| Compound | Space group | Case | Method | Result |
|---|---|---|---|---|
| hexagonal CuCo3 | P-6m2, #187 | - | HLE17 | density of electronic states g(E) within roughly 0.4 eV on either side of the Fermi level 0.815 states/eV per atom; spin polarization around the Fermi energy -73.83 %; maximum local spin moment 1.725 μB |
| tetragonal Mo2V | I4/mmm, #139 | - | PET-OMat-S (machine-learned potential) | volume 14.9 Å³/atom |
| hexagonal ScSb | P6_3/mmc, #194 | - | HSE06 hybrid DFT | calculated bandgap energy 0.00 eV |
| tetragonal AuPtCa4 (1 0 1) surface | P4/mmm, #123 | 4.0 Å thick layer | HSE06 hybrid DFT | work function Φ 2.59 eV |